First-principles data

formula, case, method, remark, surface-normal component of the infrared intensity per cell [km/mol]
"clean, 2×1-reconstructed (001) face of silicon", "band of the bend of GeH bonded to three Si (2 modes per cell) at the reacting site after the step SiH4(g) → SiH3* + H* (at neighbouring atoms of two dimers in one row (bare Ge and bare Ge)), simulation cell of 2.4 nm²", DFT-PBEsol, not checked against measurements; the product may have lower forms, 0.0